First-principles data

rev-vdW-DF2 gives N(CH3)2 adsorbed on the Pt (111) facet a shortest N-Pt distance (adsorbate N, surface Pt) of 2.12 Å, a longest C-H bond length in the adsorbate of 1.11 Å and a d(C–N) in the adsorbate of 1.48 Å.